{"compound": "HfGa", "space_group": "P-6m2", "system": "(11-20) surface, 10.9 Å film", "method": "r2SCAN", "electronic DOS in a window of about ±0.2 eV centered on the Fermi energy [states/eV per atom]": 0.719}